First-principles data

formula; symmetry; functional; remark; result
orthorhombic B5CuO10Tm; Ibam; r²SCAN; 4f levels left out; "E above hull 22 meV/atom; calculated density 4.50 g/cm³; total magnetization excluding 4f moments 1 μB per formula unit"
monoclinic NpO5Rb5; C2/m; r2SCAN+rVV10; -; "E above hull 0.0 meV/atom; E_coh 4.24 eV/atom; calculated density 4.16 g/cm³; spin-orbit-corrected formation energy per atom -2.143 eV/atom"